Computed values

[PET-OMat-S+D3(BJ) (machine-learned potential)] Mg2PbSiP4 (I-4): formation energy = -0.24 eV atom⁻¹
[MACE-MPA-0 (machine-learned potential)] InGa5Al2N8 (P-42m), neutral Al vacancy (site 2 of 2), 32-atom cell, from the pure elements: E_form = 8.25 eV
[r²SCAN] MgRuO4, thin (001)-oriented layer, about 10 Å thick (on the ordered crystal's own axes) (remark: doubtful: the cells may be in different spin or electronic states, so their differences needn't come from the stated change): density of states N(E) averaged over approximately E_F ± 0.2 eV = 0.591 states/eV per atom
[r²SCAN] MnPO4 (Pnma, #62), Ti_Mn center, 12.5% Ti (remark: not the ground state): length of lattice vector a = 9.717 angstrom, cell length b = 5.938 angstrom, lattice parameter c = 4.828 angstrom, doped-site bond distance d_avg, averaged over the 4 nearest neighbours = 1.922 angstrom, volume change per atom = 0.529 %
[r²SCAN] YHSe2, neutral V_Se center (4-fold site) in a sheet, 32-atom cell: total spin moment m_s of the cell = 0.000 μ_B, maximum site-projected spin moment = 0.091 μ_B
[HSE06] ZrCoBC(100) slab (P4/nmm, #129), 5.0 Å film: density of states N(E) averaged over approximately E_F ± 0.2 eV = 0.395 states/eV per atom
[HISS] Ca2MoO5 (C2, #5), Cd_Ca center, 1 in 8: calculated widest DOS gap near the Fermi level E_F = 5.104 eV, calculated energy separation between the highest filled and lowest empty states = 5.104 eV
[PBEsol] FePtCu3 (Cm, #8): density of states N(E) averaged over approximately E_F ± 0.4 eV = 0.551 states/eV per atom, spin polarisation near the Fermi level = -36.93 %, maximum site-projected spin moment = 2.678 μ_B
[r²SCAN] ZrAuIn, thin (10-10)-oriented layer, about 12 Å thick (on the ordered crystal's own axes), with Pd for the outermost Au: work function Φ = 3.77 eV
[LDA] Ba3Y2O6 (I4/mmm), (101) surface, 8.5 Å film: electron affinity (EA) = 1.01 eV
[PBEsol] MgCd2Hg2S5 (I-4m2, #119): lowest q = 0 optical phonon frequency ν_opt (minus sign if imaginary) = 26.00 cm⁻¹
[r²SCAN] pašavaite (Pd3Pb2Te2), neutral V_Pd center (9-fold site), 28-atom cell: density of states N(E) averaged over approximately E_F ± 0.4 eV = 0.326 states/eV per atom
[vdW-DF3-opt2] Ga4NP2As (P3m1, #156), neutral Ga_As center, 32-atom cell, from the pure elements (remark: doubtful: it includes the strain energy of another functional's geometry): E_form = 1.07 eV
[optB88-vdW] NiMoO4(110) slab (Cmcm, #63), 14.1 Å film (remark: doubtful): valence band maximum below the vacuum level = 5.24 eV
[PBEsol] FeCo2Pt (P4mm, #99), neutral V_Fe center, 32-atom cell: density of states N(E) averaged over approximately E_F ± 0.4 eV = 1.046 states/eV per atom, spin polarisation near the Fermi level = -48.99 %, total spin moment m_s of the cell = 48.52 μ_B, maximum site-projected spin moment = 2.813 μ_B
[r2SCAN+SOC] BaPdCuSb2 (P4/nmm, #129), neutral Cu_Sb center (5-fold site), 30-atom cell: density of states N(E) averaged over approximately E_F ± 0.4 eV = 0.389 states/eV per atom
[PBEsol] KNaTa2S6 (Cm) (remark: doubtful: the gap is so narrow that the bands may be inverted): harmonic average of the effective mass of holes over crystal directions = 0.621 m₀
[HSE06] Pd4Au5 (I4/mmm), (100) surface, 12.8 Å film: work function Φ = 4.97 eV
[vdW-DF3-opt2] Ta4Pt5Ge5 (P1, #1), Si_Ge center (9-fold site), 1 in 10: calculated widest DOS gap near the Fermi level E_F = 1.035 eV, calculated energy separation between the highest filled and lowest empty states = 1.035 eV
[r²SCAN] Y2ScGa6 (P-31m, #162), neutral V_Sc center, 54-atom cell, from the pure elements (remark: doubtful: it includes the strain energy of another functional's geometry): E_form = 2.59 eV
[r²SCAN] Zr3Pt3ZnAl2(010) slab (Amm2, #38), 12.2 Å film: density of states N(E) averaged over approximately E_F ± 0.2 eV = 0.618 states/eV per atom
[PBEsol] In4Al4N2AsP5 (Imm2, #44): mixing energy relative to In2Al2NAs3 and In2Al2NP3 in the Amm2 structure = 3.998 meV/atom
[r2SCAN+D3(BJ)-ATM] ordered Hf0.5Zr0.5O2 (I41md, #109), neutral V_O center (site 3 of 5), 48-atom cell: calculated widest DOS gap near the Fermi level E_F = 2.882 eV, calculated energy separation between the highest filled and lowest empty states = 1.531 eV
[PBEsol] Pt3Cu2In (Cmmm, #65): formation energy = -0.28 eV atom⁻¹
[r2SCAN+SOC] CuPSe (Pnma): density of states N(E) averaged over approximately E_F ± 0.4 eV = 0.186 states/eV per atom
[PBEsol] Sb4Se3Te3, Sn substituting for Sb (site 1 of 4) in a sheet, 25% Sn (remark: doubtful): work function Φ = 4.97 eV
[rVV10] PuIr2Si2(100) slab (P4/nmm, #129), 8.2 Å film (remark: not the ground state): magnetic moment = 1.03 Bohr magnetons per atom
[PET-OMat-S (machine-learned potential)] BaAu2Sn2 (P4/nmm), (100) surface, 4.8 Å film: γ_surf = 0.51 J m⁻²
[PBEsol] Mg4La2PtCu (Amm2): formation energy = -0.42 eV atom⁻¹
[PBEsol] Mg2Zn5STe6 (R3m, #160), neutral V_Te center (site 6 of 6), 42-atom cell, from the pure elements: E_form = 3.08 eV
[PBEsol] Ce3Pt4Ge2Si2 (Immm, #71): magnetic moment = 0.05 Bohr magnetons per atom
[r2SCAN+SOC] RhCu4Zn5(101) slab (P4/mmm, #123), 5.8 Å film (remark: doubtful: it includes the strain energy of another functional's geometry): γ_surf = 1.69 J m⁻²